compound	system	functional	remark	result
Zr at the coincidence boundary between Ru (0001) and WC-prototype TaN (0001) terminated by Ta	1.01 nm² of interface per solute atom, surface cell ratio 16:13, relative rotation 13.9°, residual TaN strain 2.2% / 2.2%	r²SCAN	not checked against measurements; an idealized interface, with no sites tried inside the TaN; the host has moments that may be an artifact; the conductor would break within itself first	free-surface segregation energy of a solute from a substitutional site in bulk Ru to the TaN fracture surface (negative if bound) -0.15 eV
Cr segregated to the coincidence interface between Ru(0001) and Si-terminated 3C-SiC(111)	0.76 nm² of interface per solute atom, surface cell ratio 4:3, relative rotation 30°, residual SiC strain 1.4% / 1.4%	r²SCAN	not checked against measurements; an idealized interface, with no sites tried inside the SiC; includes a transfer of charge that parted faces wouldn't have	free-surface segregation energy of a solute from a substitutional site in bulk Ru to the SiC fracture surface (negative if bound) -0.08 eV